[PET-OMat-S (machine-learned potential)] hexagonal InPdSr (P-62m): incompressibility = 52 GPa
[SevenNet-0 (machine-learned potential)] Cu2HgPbSeTe3 (Cm): incompressibility = 39 GPa
[MACE-MPA-0 (machine-learned potential)] Cd2GeTe4 (I-42m): incompressibility = 19 GPa
[DFT (PBEsol)] Ti3VC3N (R3m): incompressibility = 291 GPa
[DFT (r2SCAN)] trigonal Hg3Cd3Se5Te (P3m1): incompressibility = 49 GPa
[DFT (r2SCAN)] FeMn2PtNi4 (Pmmm) (remark: not the ground state): incompressibility = 186 GPa
[DFT (PBEsol)] orthorhombic Pt2NbW (Cmmm), same cell size and shape as WMoPt2: incompressibility = 332 GPa
[MACE-MPA-0 (machine-learned potential)] gamma-molybdenum monocarbide: incompressibility = 366 GPa
[hybrid DFT (HSE06)] cubic Pd3W (Pm-3n): incompressibility = 248 GPa
[AM05] tetragonal Mg4CsPAs2 (P4/mmm): incompressibility = 29 GPa
[DFT (r2SCAN)] monoclinic CuZn2Gd2 (C2/m) (remark: doubtful: it relaxed to a cell whose proportions differ from the given one's by over 8%): incompressibility = 67 GPa
[DFT (PBEsol)] trigonal CaBa2S3 (P-3m1): incompressibility = 50 GPa
[MACE-MPA-0 (machine-learned potential)] tetragonal CuCoBa2N (P4/mmm): incompressibility = 46 GPa
[BEEF-vdW] tetragonal AlBa2O4 (I4/mmm): incompressibility = 85 GPa
[PET-OMat-S (machine-learned potential)] tetragonal InAlAgLiS4 (I-4): incompressibility = 47 GPa
[DFT (r2SCAN)] tetragonal NiRu2Ti (P4/mmm): incompressibility = 250 GPa
[DFT (PBEsol)] trigonal B4P2AsSb (P3m1): incompressibility = 140 GPa
[hybrid DFT (HSE06)] YCo2Al2 (I4/mmm): incompressibility = 125 GPa
[MACE-MPA-0 (machine-learned potential)] orthorhombic RhCoZr2 (Cmmm): incompressibility = 139 GPa
[DFT (PBEsol)] orthorhombic Sn7Gd3 (Cmmm): incompressibility = 64 GPa
[DFT (PBEsol)] Cd2HgSe3 (Imm2): incompressibility = 52 GPa
[SevenNet-l3i5 (machine-learned potential)] orthorhombic Ga3Ba7O2 (Cmmm): incompressibility = 30 GPa
[HSE06+D3(BJ)] monoclinic carbon diselenide (C2/c): incompressibility = 7 GPa
[MACE-MPA-0 (machine-learned potential)] TaCo4Al5 (P4/mmm): incompressibility = 188 GPa
[DFT (PBEsol)] tetragonal FeRuLaSi2 (I-4m2): incompressibility = 131 GPa
[PET-OMat-S+D3(BJ) (machine-learned potential)] Bi2SbTe3 (P-3m1): incompressibility = 36 GPa
[DFT (PBEsol)] H4MnSb3NS6 (R3): incompressibility = 22 GPa
[MACE-MPA-0 (machine-learned potential)] NbRh5 (Cmmm): incompressibility = 255 GPa
[rVV10] monoclinic Pt2WSe3Te3 (Cm), 4 GPa: incompressibility = 73 GPa
[DFT (PBEsol)] orthorhombic Au4Li (Immm): incompressibility = 133 GPa
[PET-OMAD-S (machine-learned potential)] Sc4ZrN5 (I4/m): incompressibility = 202 GPa
[SevenNet-l3i5 (machine-learned potential)] Ru2VO6 (Cmmm) (remark: doubtful: it relaxed to a cell whose proportions differ from the given one's by over 8%): incompressibility = 175 GPa